Simulation summary

* LaCoGeN (P4/nmm, tetragonal): v2-sregTM density of states within about 0.2 eV of the Fermi level 0.487 states/eV per atom
* Hf₂CoSn (P2₁/m, monoclinic), (010) slab, 3.6 Å thick layer: HSE06 density of states within about 0.2 eV of the Fermi level 0.592 states/eV per atom
* WIr, (110)-oriented slab, ~8 Å thick, outermost Ir replaced by Rh: HSE06 density of states within about 0.2 eV of the Fermi level 0.551 states/eV per atom
* NbAu₂Ag, (110)-oriented slab, ~8 Å thick, outermost Ag replaced by Cu: r2SCAN (remark: doubtful) density of states within about 0.2 eV of the Fermi level 0.773 states/eV per atom
* TiTaNbIr (F-43m), (110) surface, 11.2 Å film: r²SCAN+SOC density of states within about 0.2 eV of the Fermi level 0.853 states/eV per atom
* LaPb (I41/amd), (001) surface, 5.5 Å film: r²SCAN+SOC density of states within about 0.2 eV of the Fermi level 1.051 states/eV per atom
* Ti₃Zn₂N (P4₁32, cubic), (001) slab, 5.1 Å thick layer: r2SCAN density of states within about 0.2 eV of the Fermi level 1.040 states/eV per atom
* WCo2Pt (I-4m2), (100) surface, 7.3 Å film: HSE06 density of states within about 0.2 eV of the Fermi level 0.358 states/eV per atom, spin polarisation near the Fermi level 43.92 %, largest spin moment on one atom 2.108 μB
* CaSc₄Ga₅ (P4/mmm, tetragonal), (110) slab, 9.5 Å thick layer: r²SCAN-L density of states within about 0.2 eV of the Fermi level 0.612 states/eV per atom
* TaSi₂C₃ (P3m1, trigonal), (11-20) slab, 5.6 Å thick layer: PBEsol density of states within about 0.2 eV of the Fermi level 0.389 states/eV per atom
* RhAuSn₂ (P-3m1, trigonal): HSE06 density of states within about 0.2 eV of the Fermi level 0.356 states/eV per atom, mean Fermi velocity 10.26 10⁵ m/s
* ordered Zr₀.₅Ti₀.₅N (P-3m1, trigonal), (10-10) slab, 9.0 Å thick layer: PBEsol density of states within about 0.2 eV of the Fermi level 0.449 states/eV per atom
* PtAu₄Ag₄ (I4/mmm, tetragonal), (001) slab, 8.2 Å thick layer: HSEsol (remark: doubtful: the k-mesh, or the interpolation on it, may be too coarse) density of states within about 0.2 eV of the Fermi level 0.243 states/eV per atom
* RuNiCuAl₂ (I4mm, tetragonal), (100) slab, 5.9 Å thick layer: PBEsol density of states within about 0.2 eV of the Fermi level 0.783 states/eV per atom
* ScSnO₂ (R-3m, rhombohedral), (11-20) slab, 8.0 Å thick layer: MS1 density of states within about 0.2 eV of the Fermi level 0.063 states/eV per atom
* TaAu₅ (Amm2, orthorhombic): r2SCAN density of states within about 0.2 eV of the Fermi level 0.440 states/eV per atom, shear modulus (Hill average) 34.55 GPa, Young's modulus (Hill average) 97.00 GPa, Poisson's ratio (Hill average) 0.404, longitudinal speed of sound in a polycrystal 3.401 km/s, transverse speed of sound in a polycrystal 1.367 km/s
* TaMo (P4/nmm): PBEsol density of states within about 0.2 eV of the Fermi level 0.647 states/eV per atom
* VO (R-3m, rhombohedral): HSE06 density of states within about 0.2 eV of the Fermi level 0.517 states/eV per atom, mean Fermi velocity 6.093 10⁵ m/s
* Sr₃Ca₄ (I4/mmm, tetragonal), (001) slab, 15.1 Å thick layer: HSE06 density of states within about 0.2 eV of the Fermi level 1.242 states/eV per atom
* Ti₃CN₂ (P4/nmm, tetragonal), (100) slab, 4.5 Å thick layer: HSE06 density of states within about 0.2 eV of the Fermi level 0.287 states/eV per atom
* InAuZrTe3 (Cmcm), (010) surface, 7.5 Å film: PBEsol density of states within about 0.2 eV of the Fermi level 0.125 states/eV per atom
* ZrAuGa (P-6m2, hexagonal), (11-20) slab, 4.3 Å thick layer: HISS density of states within about 0.2 eV of the Fermi level 0.808 states/eV per atom
* Sr₄ZnIn (P4/mmm, tetragonal): r2SCAN density of states within about 0.2 eV of the Fermi level 0.766 states/eV per atom
* Au₃In₃Sn₂ (Pmm2, orthorhombic), (110) slab, 4.8 Å thick layer: HSE06 density of states within about 0.2 eV of the Fermi level 0.379 states/eV per atom